Compound & Symmetry & Case & Theory & Remark & Minimum principal value of the onsite force-constant tensor Φii of the platinum atom [eV/Å²] & Pt self-force constant in the principal direction of intermediate stiffness [eV/Å²] & Largest eigenvalue of the on-site force-constant matrix of Pt [eV/Å²] \\
\hline
β-Si3N4 & P63/m & Pt on Si's site, charge -4, Pt relaxed off the site & r²SCAN & - & 9.0 & 18.5 & 36.9 \\
C & Fd-3m & Pt on C's site, charge +1, 1 unpaired electron & HSE & rough, as its electronic state depends on the k-points; the force constants are rough & 47.0 & 47.0 & 51.4 \\
bixbyite In2O3 & Ia-3 & Pt_{In} defect, S6-symmetric In site, charge +1 & HSE & - & 35.6 & 45.4 & 45.4 \\
4H-SiC & - & Pt_{C} defect, 4H polytype, quasi-cubic (k) C site, neutral & r²SCAN & - & 20.7 & 20.7 & 26.7 \\
α-Al2O3 & - & Pt_{Al} defect, charge +1 & HSE & - & 52.9 & 56.9 & 56.9 \\
Ge & - & Pt_{Ge} defect, neutral & r²SCAN & rough, as its electronic state depends on the k-points & 12.2 & 12.2 & 16.8 \\